First-principles data

formula  symmetry  case  functional  maximum distance from Li to its first-shell neighbors [angstrom]  out-of-plane strain ε⊥ for the (100) orientation [%]
Li2O  Pnma  +1.5% biaxial strain in the (100) plane  HSE06  2.050  -0.421